Simulation summary

Formula, Symmetry, Method, Result
Mg₃ZnSe₄, P4̄3m, r2SCANh, formation energy -1.34 eV/atom
TlWF₇, P3, r2SCAN meta-GGA, volume 17.6 Å³/atom
Cu₄Mn₅F₁₈, P1, r2SCAN meta-GGA, volume 12.0 Å³/atom
Li₉Zr₂N₆, C2, r2SCAN meta-GGA, volume 11.1 Å³/atom